rhombohedral AlZr₃Ti₂ (space group No. 155), point defect V(Ti)⁰, 24-site supercell, all Δμ = 0 relative to the elemental phases / DFT (PBEsol) / defect formation enthalpy ΔHf: 1.75 eV
Se (space group P3121), neutral Li interstitial, 27-atom cell, from the pure elements / AM05 (remark: doubtful: it includes the strain energy of another functional's geometry) / defect formation enthalpy ΔHf: -0.21 eV
cubic SnOS (space group No. 198), point defect Cuᵢ⁰, 24-site supercell, all Δμ = 0 relative to the elemental phases / PET-OMAD-S (machine-learned potential) / defect formation enthalpy ΔHf: 0.89 eV
Hg3Zn3Se3Te2S (space group P31m), neutral Se vacancy, 36-atom cell, from the pure elements / RPBE (remark: doubtful: it includes the strain energy of another functional's geometry) / defect formation enthalpy ΔHf: 1.06 eV
tetragonal Hg₄CdS₅ (space group No. 119), point defect V(S)⁰ (site 3 of 3), 30-site supercell, all Δμ = 0 relative to the elemental phases / DFT (r2SCAN) (remark: doubtful: it includes the strain energy of another functional's geometry) / defect formation enthalpy ΔHf: 1.74 eV
orthorhombic In₆P₄SbAs (space group No. 21), point defect V(In)⁰ (next to 1 As, 2 P and 1 Sb), 24-site supercell, all Δμ = 0 relative to the elemental phases / MACE-MPA-0+D3(BJ) (machine-learned potential) / defect formation enthalpy ΔHf: 2.07 eV
In2PAs (space group R3m), neutral P vacancy, 28-atom cell, from the pure elements / DFT (LDA) (remark: doubtful: it includes the strain energy of another functional's geometry) / defect formation enthalpy ΔHf: 2.88 eV
trigonal Ga₄Se₃S (space group No. 156), point defect V(Se)⁰ (site 3 of 3), biaxially strained by -2.4% in the (0001) plane, supercell of 32 atoms, pure-element chemical potentials / PBE+D3(BJ) / defect formation enthalpy ΔHf: 2.47 eV
3C-SiC (space group F-43m), neutral C vacancy, 54-atom cell, Si-rich / SCAN (remark: doubtful: it includes the strain energy of another functional's geometry) / defect formation enthalpy ΔHf: 4.49 eV
trigonal H₂CdO₂ (space group No. 164), point defect Hᵢ⁰, biaxial ε∥ = +1%, (0001) plane in the ordered lattice's basis, cell size 45 atoms, μi at pure-element values / DFT (LDA) (remark: doubtful: it includes the strain energy of another functional's geometry) / defect formation enthalpy ΔHf: -0.03 eV
orthorhombic RuSbAs (space group No. 31), point defect V(Sb)⁰, biaxial ε∥ = -1%, (010) plane in the ordered lattice's basis, cell size 24 atoms, μi at pure-element values / MACE-MPA-0 (machine-learned potential) / defect formation enthalpy ΔHf: 2.32 eV
rhombohedral Al₂CS (space group No. 166), point defect S(Al)⁰, 28-site supercell, all Δμ = 0 relative to the elemental phases / DFT (PBEsol) / defect formation enthalpy ΔHf: 3.26 eV